Q: What does PBEsol give for Pd2TeSe3 (P21) (-0.5% uniaxial strain along [001])?
A: The computed bandgap is 0.00 eV.

Q: What does r²SCAN give for Li2TlSe2 (I4/mmm)?
A: The computed bandgap is 0.00 eV.

Q: What does PBEsol give for CdInGaO4 (R3m)?
A: The computed bandgap is 0.67 eV.

Q: What does r2SCAN+rVV10 give for TiMoSTe3 (P3m1) (remark: doubtful: the gap is so narrow that the bands may be crossed or inverted)?
A: The computed bandgap is 0.07 eV.

Q: What does PBE+D3 give for a sheet of SnP2S6 (ε_biax = +2% in plane)?
A: The computed bandgap is 1.25 eV.

Task: estimate the HSE06 result for Sr3AsSb (Pm-3m) (under an applied pressure of 2 GPa).
Answer: computed bandgap 0.94 eV

Task: estimate the PBEsol+U result for K2CoF4 (Fmmm).
Answer: computed bandgap 0.00 eV

Task: estimate the PBE+D3(BJ) result for Mo3WS8 (Pmm2) ((010) in-plane biaxial strain of -1.6%).
Answer: computed bandgap 0.82 eV